DFT results

- monoclinic AgCNS: DFT-PBEsol mean distance from C to its nearest neighbour 1.173 Å